Relaxed structures from a DFT study of Ge on Ga's site at the Ga core of the 30° Shockley partial in GaAs (F-43m)

They can include metastable forms and reference structures, such as a clean host or a free molecule. Learned potentials proposed many of the starting structures, and made any amorphous part.

The defect in the dipole's cell (As288Ga287Ge, charge +1), relaxed in r2SCAN:
576
Lattice="21.4436 -19.6645 0.9696 20.3312 19.6645 -0.8532 0 0 16.0337" pbc="T T T"
As 12.492 9.409 -0.361
Ga 28.723 10.226 -0.286
As 17.193 6.131 -0.184
As 24.149 6.123 -0.152
Ga 19.51 6.939 -0.151
Ga 26.456 6.936 -0.205
As 19.487 9.393 -0.163
As 26.424 9.388 -0.209
Ga 14.823 10.219 -0.234
Ga 21.798 10.212 -0.157
As 14.851 12.678 -0.206
Ga 24.116 13.485 -0.15
As 21.912 2.848 -0.072
Ga 17.259 3.678 -0.118
Ga 24.215 3.668 -0.098
As 21.807 12.665 -0.122
Ga 17.179 13.495 -0.132
As 24.14 15.936 -0.075
Ga 22.024 0.394 0.045
As 17.249 15.947 -0.046
Ga 19.578 16.784 -0.019
As 12.971 -0.457 0.141
Ga 15.216 0.412 0.053
Ga 26.859 -2.857 0.237
Ga 12.991 -2.918 0.287
As 29.294 -6.935 0.401
As 31.641 -3.584 0.394
Ga 10.734 -6.304 0.47
Ga 31.62 -6.065 0.494
As 10.76 -3.895 0.476
As 8.395 -7.006 0.596
Ga 6.104 -2.896 0.72
Ga 33.996 -2.804 0.861
As 6.142 -0.424 0.859
Ga 3.904 0.446 0.966
As 41.224 -0.421 1.099
Ga 38.933 0.414 1.16
As 4.221 2.886 1.204
As 34.161 -0.363 1.279
Ga 6.583 3.689 1.267
As 6.638 6.146 1.369
Ga 34.488 3.747 1.505
As 34.526 6.189 1.535
Ga 8.982 6.932 1.557
Ga 11.328 10.257 1.618
As 11.428 2.81 1.683
As 32.189 2.995 1.674
As 13.688 6.131 1.721
Ga 29.908 6.996 1.672
As 29.887 9.436 1.695
As 9.585 -0.62 1.763
Ga 13.743 3.674 1.797
As 27.619 6.136 1.79
Ga 16.013 6.945 1.803
As 15.997 9.402 1.783
As 22.962 9.388 1.847
Ga 18.316 10.219 1.829
Ga 25.271 10.207 1.803
As 25.267 12.656 1.832
As 18.431 2.853 1.909
As 25.379 2.859 1.912
Ga 20.743 3.664 1.919
Ga 27.678 3.677 1.851
As 20.677 6.119 1.859
Ga 22.987 6.934 1.851
As 18.336 12.673 1.872
Ga 20.652 13.496 1.884
As 23.219 -0.423 2.047
As 30.041 -0.407 1.954
Ga 25.517 0.403 2.01
As 20.71 15.947 1.976
Ga 23.026 16.78 1.956
As 16.278 -0.417 2.113
Ga 11.769 0.397 2.075
Ga 18.576 0.403 2.069
As 18.73 -16.788 2.208
Ga 21.042 -15.958 2.176
As 21.043 -3.688 2.19
Ga 16.411 -2.871 2.217
Ga 23.355 -2.875 2.192
As 21.107 -13.504 2.251
Ga 16.498 -12.67 2.311
Ga 23.427 -12.685 2.261
As 16.502 -10.221 2.334
As 23.451 -10.229 2.289
Ga 18.811 -9.408 2.29
Ga 25.775 -9.415 2.332
As 18.79 -6.955 2.273
As 25.767 -6.958 2.306
Ga 21.102 -6.141 2.257
As 14.118 -3.705 2.307
As 28.05 -3.678 2.284
Ga 30.37 -2.82 2.32
Ga 14.159 -6.159 2.352
Ga 28.091 -6.134 2.378
Ga 9.561 -3.008 2.407
Ga 32.168 0.655 2.377
As 30.451 -10.257 2.484
Ga 11.875 -9.441 2.467
As 11.863 -6.998 2.495
As 32.791 -6.932 2.535
Ga 7.239 -6.196 2.613
As 7.254 -3.753 2.668
Ga 7.498 0.417 2.745
Ga 35.129 -6.145 2.756
As 35.188 -3.689 2.843
Ga 37.542 -2.884 2.936
As 2.834 -0.423 2.975
Ga 0.549 0.42 3.037
As 37.789 -0.434 3.147
Ga 35.505 0.369 3.244
As 7.799 2.83 3.26
As 35.616 2.857 3.46
Ga 10.172 3.589 3.609
As 10.166 6.074 3.595
Ga 33.38 6.988 3.56
Ga 31.084 3.846 3.689
As 31.05 6.261 3.678
Ga 12.493 6.933 3.699
As 12.497 9.408 3.651
Ga 28.737 10.226 3.722
As 14.926 2.853 3.845
As 28.841 2.86 3.841
As 17.186 6.122 3.824
Ga 19.505 6.93 3.85
Ga 26.467 6.946 3.802
As 19.483 9.388 3.834
As 26.424 9.398 3.799
Ga 14.828 10.225 3.776
Ga 21.782 10.229 3.833
As 14.842 12.686 3.806
Ga 24.137 13.497 3.848
As 21.917 2.849 3.931
Ga 17.252 3.666 3.893
Ga 24.216 3.669 3.912
As 24.156 6.133 3.856
As 21.821 12.676 3.874
Ga 17.168 13.497 3.872
As 24.185 15.951 3.927
Ga 22.061 0.396 4.042
Ga 28.912 0.378 3.979
As 17.231 15.948 3.974
Ga 19.56 16.772 3.995
As 19.767 -0.42 4.064
As 26.626 -0.423 4.056
Ga 15.058 0.408 4.087
As 22.184 -16.784 4.174
Ga 17.577 -15.964 4.231
Ga 24.513 -15.953 4.185
As 17.578 -3.692 4.217
As 24.53 -3.694 4.22
Ga 19.88 -2.873 4.185
As 12.734 -0.435 4.197
As 17.639 -13.506 4.298
As 24.585 -13.499 4.269
Ga 19.95 -12.685 4.264
Ga 26.917 -12.685 4.332
As 19.965 -10.229 4.291
Ga 22.282 -9.413 4.289
As 15.329 -6.965 4.34
As 22.266 -6.959 4.271
Ga 17.633 -6.144 4.279
Ga 24.586 -6.148 4.295
Ga 12.944 -2.884 4.299
Ga 26.847 -2.868 4.253
As 13.05 -10.241 4.437
As 26.951 -10.224 4.351
Ga 15.351 -9.413 4.35
As 29.297 -6.932 4.408
As 31.657 -3.581 4.399
Ga 29.284 -9.405 4.46
Ga 10.677 -6.14 4.486
Ga 31.626 -6.063 4.5
As 10.64 -3.661 4.5
As 8.387 -6.991 4.602
Ga 6.175 -2.897 4.72
As 6.419 -0.436 4.816
Ga 34.036 -2.841 4.853
Ga 4.093 0.418 4.938
Ga 32.254 0.65 4.86
As 41.153 -0.429 5.131
Ga 38.865 0.414 5.203
As 4.25 2.873 5.203
As 34.378 -0.43 5.275
Ga 6.598 3.678 5.261
As 6.648 6.139 5.366
Ga 34.51 3.752 5.484
As 34.535 6.193 5.544
As 32.227 2.975 5.638
Ga 8.988 6.932 5.558
Ga 11.327 10.26 5.625
As 11.388 2.788 5.714
As 13.68 6.116 5.735
Ga 29.908 7.003 5.709
As 29.892 9.441 5.712
Ga 13.726 3.652 5.815
Ga 27.672 3.678 5.828
As 27.62 6.136 5.797
Ga 16.01 6.936 5.811
As 16.004 9.396 5.795
As 22.961 9.384 5.844
Ga 18.322 10.227 5.817
Ga 25.295 10.214 5.826
As 25.266 12.655 5.841
As 30.242 -0.35 5.948
As 18.437 2.853 5.915
As 25.376 2.852 5.918
Ga 20.749 3.653 5.926
As 20.677 6.111 5.86
Ga 22.986 6.902 5.871
As 18.331 12.673 5.876
Ga 20.645 13.485 5.866
Ga 23.037 16.782 5.948
Ga 18.594 0.402 6.041
Ga 25.482 0.396 6.047
As 20.721 15.937 5.981
As 16.303 -0.423 6.06
As 23.192 -0.427 6.075
As 18.716 -16.788 6.221
Ga 21.032 -15.956 6.188
As 21.04 -3.69 6.205
Ga 16.413 -2.875 6.21
Ga 23.351 -2.878 6.204
As 21.102 -13.502 6.261
Ga 16.505 -12.667 6.318
Ga 23.422 -12.678 6.271
As 16.504 -10.218 6.347
As 23.451 -10.223 6.297
Ga 18.813 -9.407 6.302
Ga 25.777 -9.408 6.343
As 18.788 -6.955 6.288
As 25.775 -6.949 6.314
Ga 14.165 -6.162 6.346
Ga 21.1 -6.143 6.269
As 14.121 -3.709 6.285
As 28.074 -3.659 6.289
Ga 30.399 -2.783 6.318
Ga 11.63 0.387 6.271
Ga 11.881 -9.444 6.44
As 11.868 -7.003 6.436
Ga 28.103 -6.121 6.384
As 30.452 -10.257 6.49
As 32.787 -6.93 6.546
Ga 7.243 -6.206 6.632
Ga 9.529 -3.005 6.625
As 7.229 -3.77 6.714
Ga 35.124 -6.141 6.776
As 35.171 -3.685 6.878
As 2.872 -0.418 6.914
Ga 7.353 0.436 6.947
Ga 37.52 -2.873 6.957
Ga 0.582 0.421 6.993
As 37.704 -0.416 7.203
As 9.52 -0.613 7.254
Ga 35.408 0.446 7.335
As 7.76 2.854 7.289
As 35.599 2.902 7.481
Ga 10.15 3.606 7.631
As 10.157 6.085 7.605
Ga 33.374 6.994 7.567
Ga 31.087 3.726 7.675
As 31.071 6.18 7.677
Ga 12.489 6.936 7.708
As 12.496 9.41 7.656
Ga 28.738 10.228 7.729
As 28.814 2.883 7.839
As 17.2 6.141 7.833
Ga 26.469 6.927 7.811
As 26.439 9.382 7.807
Ga 14.827 10.222 7.783
As 14.85 12.68 7.811
Ga 28.999 0.438 7.913
As 21.913 2.844 7.945
As 14.953 2.857 7.852
Ga 17.267 3.682 7.899
Ga 24.219 3.653 7.92
As 24.161 6.111 7.865
Ga 19.532 6.91 7.866
As 19.485 9.392 7.856
Ge 21.805 10.209 7.86
As 21.805 12.669 7.892
Ga 17.174 13.498 7.885
Ga 24.149 13.476 7.865
As 24.134 15.928 7.941
As 26.699 -0.411 8.033
As 17.247 15.949 7.971
Ga 19.576 16.78 7.998
As 19.723 -0.42 8.082
Ga 15.219 0.415 8.07
Ga 22.026 0.389 8.062
As 22.193 -16.785 8.172
Ga 17.579 -15.96 8.247
Ga 24.522 -15.955 8.182
As 17.562 -3.688 8.228
As 24.541 -3.687 8.226
Ga 19.867 -2.872 8.195
As 12.973 -0.453 8.158
As 17.639 -13.503 8.31
As 24.588 -13.501 8.268
Ga 19.95 -12.684 8.275
Ga 26.922 -12.695 8.334
As 19.969 -10.228 8.301
Ga 22.285 -9.411 8.299
As 22.272 -6.956 8.279
Ga 17.621 -6.142 8.29
Ga 24.592 -6.142 8.302
Ga 12.993 -2.915 8.304
Ga 26.86 -2.86 8.254
As 13.029 -10.221 8.446
As 26.952 -10.231 8.357
Ga 15.34 -9.412 8.36
As 15.314 -6.96 8.352
As 29.293 -6.935 8.418
As 31.64 -3.583 8.411
Ga 29.284 -9.409 8.467
Ga 10.739 -6.302 8.486
Ga 31.62 -6.064 8.511
As 10.761 -3.894 8.493
As 8.398 -7.005 8.612
Ga 6.104 -2.902 8.736
Ga 33.995 -2.804 8.878
As 6.141 -0.429 8.875
Ga 3.904 0.443 8.983
As 41.224 -0.425 9.116
Ga 38.933 0.412 9.177
As 4.221 2.884 9.221
As 34.16 -0.363 9.296
Ga 6.583 3.688 9.284
As 6.638 6.145 9.386
Ga 34.489 3.747 9.522
As 34.527 6.189 9.553
Ga 8.983 6.932 9.573
Ga 11.328 10.258 9.634
As 11.43 2.811 9.699
As 32.189 2.995 9.692
As 13.692 6.133 9.738
Ga 29.914 6.994 9.688
As 29.894 9.434 9.712
As 9.586 -0.619 9.78
Ga 13.746 3.676 9.815
As 27.626 6.131 9.808
Ga 16.018 6.945 9.825
As 16.008 9.402 9.796
Ga 25.298 10.219 9.808
As 18.431 2.853 9.928
As 25.383 2.852 9.929
Ga 20.745 3.653 9.939
Ga 27.681 3.673 9.867
As 20.676 6.112 9.887
Ga 22.985 6.905 9.858
As 22.965 9.389 9.866
Ga 18.324 10.232 9.885
As 18.328 12.679 9.894
As 25.272 12.661 9.859
Ga 20.641 13.486 9.939
As 30.041 -0.408 9.972
Ga 25.519 0.397 10.027
As 20.712 15.94 9.988
Ga 23.028 16.776 9.978
As 16.278 -0.417 10.13
As 23.219 -0.424 10.065
Ga 11.77 0.398 10.092
Ga 18.576 0.402 10.086
As 18.73 -16.79 10.225
Ga 21.042 -15.959 10.192
As 21.043 -3.689 10.207
Ga 16.412 -2.87 10.233
Ga 23.356 -2.876 10.209
As 21.107 -13.504 10.268
Ga 16.499 -12.671 10.329
Ga 23.427 -12.685 10.278
As 23.45 -10.229 10.306
Ga 18.812 -9.408 10.307
Ga 25.774 -9.415 10.349
As 18.79 -6.955 10.291
As 25.767 -6.959 10.323
Ga 21.102 -6.142 10.274
As 14.118 -3.704 10.324
As 28.05 -3.679 10.302
Ga 30.37 -2.82 10.338
As 16.503 -10.221 10.352
Ga 14.16 -6.158 10.369
Ga 28.091 -6.135 10.395
Ga 9.563 -3.006 10.424
Ga 32.168 0.655 10.394
As 30.451 -10.256 10.5
Ga 11.881 -9.44 10.484
As 11.865 -6.998 10.513
As 32.791 -6.931 10.552
Ga 7.25 -6.194 10.632
As 7.255 -3.752 10.687
Ga 35.129 -6.144 10.775
Ga 7.497 0.415 10.762
As 35.187 -3.688 10.86
Ga 37.54 -2.885 10.955
As 2.834 -0.426 10.992
Ga 0.549 0.42 11.053
As 37.788 -0.434 11.163
Ga 35.504 0.369 11.261
As 7.798 2.828 11.276
As 35.616 2.857 11.477
Ga 10.172 3.588 11.625
As 10.166 6.074 11.61
Ga 33.38 6.989 11.578
Ga 31.084 3.846 11.707
As 31.05 6.261 11.697
Ga 12.493 6.933 11.716
As 12.498 9.408 11.664
Ga 28.736 10.226 11.732
As 17.187 6.122 11.845
Ga 26.467 6.945 11.814
As 26.424 9.398 11.813
Ga 14.829 10.225 11.793
As 14.842 12.686 11.823
As 14.927 2.853 11.863
As 28.841 2.861 11.86
Ga 17.252 3.666 11.913
Ga 24.216 3.669 11.922
As 24.157 6.132 11.87
Ga 19.505 6.93 11.884
As 19.483 9.388 11.872
Ga 21.782 10.229 11.887
As 21.82 12.676 11.912
Ga 17.168 13.497 11.908
Ga 24.137 13.497 11.882
As 24.184 15.951 11.949
Ga 28.912 0.379 11.997
As 21.917 2.849 11.953
As 17.231 15.949 11.991
Ga 19.559 16.774 12.013
As 19.767 -0.421 12.081
As 26.626 -0.422 12.075
Ga 15.058 0.408 12.104
Ga 22.061 0.396 12.06
As 22.185 -16.784 12.19
Ga 17.578 -15.965 12.248
Ga 24.514 -15.953 12.201
As 17.578 -3.692 12.234
As 24.53 -3.694 12.237
Ga 19.88 -2.873 12.202
As 12.734 -0.436 12.215
As 17.639 -13.506 12.316
As 24.585 -13.498 12.285
Ga 19.95 -12.685 12.281
Ga 26.917 -12.684 12.349
As 19.965 -10.229 12.309
Ga 22.282 -9.413 12.307
As 22.266 -6.959 12.288
Ga 17.633 -6.144 12.296
Ga 24.586 -6.148 12.312
Ga 12.944 -2.884 12.316
Ga 26.847 -2.868 12.271
As 26.952 -10.224 12.368
Ga 15.351 -9.413 12.368
As 15.329 -6.965 12.357
As 29.297 -6.932 12.426
As 31.657 -3.581 12.416
As 13.05 -10.241 12.455
Ga 29.285 -9.405 12.476
Ga 10.677 -6.14 12.504
Ga 31.626 -6.063 12.517
As 10.639 -3.661 12.517
As 8.387 -6.991 12.622
Ga 6.175 -2.897 12.74
As 6.418 -0.436 12.833
Ga 34.036 -2.841 12.871
Ga 32.254 0.651 12.878
Ga 4.092 0.418 12.955
As 41.153 -0.427 13.144
Ga 38.864 0.415 13.219
As 4.25 2.873 13.219
As 34.378 -0.43 13.292
Ga 6.598 3.678 13.277
As 6.649 6.139 13.382
Ga 34.51 3.753 13.502
As 34.534 6.193 13.561
Ga 8.988 6.932 13.574
Ga 11.329 10.259 13.64
As 11.386 2.786 13.731
As 32.227 2.976 13.656
Ga 29.902 7.005 13.726
As 29.884 9.442 13.73
Ga 13.723 3.65 13.832
Ga 27.669 3.682 13.844
As 13.676 6.114 13.751
As 27.614 6.14 13.815
Ga 16.005 6.935 13.833
As 15.994 9.395 13.808
Ga 25.27 10.203 13.832
As 18.437 2.853 13.934
As 25.372 2.859 13.935
Ga 20.747 3.664 13.945
As 20.68 6.119 13.888
Ga 22.988 6.932 13.876
As 22.961 9.386 13.864
Ga 18.314 10.213 13.872
As 25.261 12.65 13.869
As 18.339 12.667 13.898
Ga 20.655 13.495 13.923
As 30.242 -0.35 13.966
As 20.717 15.947 13.993
Ga 23.034 16.786 13.97
As 16.303 -0.423 14.077
As 23.192 -0.425 14.093
Ga 18.594 0.403 14.058
Ga 25.48 0.402 14.064
As 18.716 -16.788 14.238
Ga 21.032 -15.956 14.204
As 21.04 -3.69 14.222
Ga 16.413 -2.876 14.227
Ga 23.351 -2.877 14.221
As 21.102 -13.501 14.278
Ga 16.504 -12.667 14.335
Ga 23.422 -12.677 14.288
As 23.451 -10.222 14.314
Ga 18.812 -9.407 14.319
As 18.788 -6.955 14.305
As 25.776 -6.949 14.331
Ga 21.1 -6.143 14.286
As 14.12 -3.71 14.301
As 28.074 -3.658 14.306
Ga 30.399 -2.783 14.336
Ga 11.628 0.385 14.288
As 16.503 -10.218 14.365
Ga 25.778 -9.407 14.36
Ga 14.164 -6.163 14.362
Ga 28.103 -6.12 14.402
As 30.453 -10.257 14.506
Ga 11.875 -9.444 14.457
As 11.866 -7.003 14.453
As 32.787 -6.93 14.563
Ga 9.527 -3.006 14.642
Ga 7.233 -6.209 14.651
As 7.228 -3.771 14.733
Ga 35.124 -6.143 14.795
As 35.173 -3.685 14.895
As 2.872 -0.415 14.931
Ga 37.521 -2.872 14.976
Ga 0.582 0.422 15.008
Ga 7.353 0.438 14.964
As 37.705 -0.416 15.219
As 9.518 -0.613 15.271
As 7.76 2.856 15.305
Ga 35.409 0.446 15.351
As 35.599 2.903 15.497
Ga 10.149 3.606 15.648
As 10.155 6.084 15.622
Ga 33.371 6.994 15.584
Ga 31.084 3.729 15.692
As 31.067 6.182 15.694
Ga 12.487 6.936 15.725
Ga 28.998 0.441 15.93
As 14.947 2.851 15.869
As 28.811 2.887 15.856
As 19.723 -0.419 16.099
As 26.697 -0.407 16.05
As 22.193 -16.784 16.189
Ga 24.522 -15.955 16.199
As 17.561 -3.688 16.245
As 24.541 -3.686 16.243
Ga 19.866 -2.871 16.212
Ga 17.578 -15.959 16.263
As 17.639 -13.502 16.327
As 24.589 -13.5 16.285
Ga 19.95 -12.683 16.292
As 19.97 -10.228 16.318
Ga 22.286 -9.411 16.316
As 22.272 -6.956 16.296
Ga 17.62 -6.142 16.307
Ga 24.592 -6.141 16.319
Ga 26.923 -12.695 16.35
As 26.953 -10.231 16.374
Ga 15.336 -9.413 16.377
As 15.313 -6.961 16.369
As 13.024 -10.221 16.463
Ga 29.285 -9.409 16.483
